{"formula": "monoclinic (P21/c) HfO2 with La on 6.25% of the cation sites and H on 3.12% of the anion sites", "case": "stress-free, one quasi-random Hf30La2O62H2 cell", "xc": "r²SCAN+rVV10", "effective CN of La": 6.5, "mean bond length of lanthanum atoms [Å]": 2.330, "effective CN of Hf": 6.7, "mean bond length of hafnium atoms [Å]": 2.126, "effective CN of O": 3.4, "mean bond length of oxygen atoms [Å]": 2.134}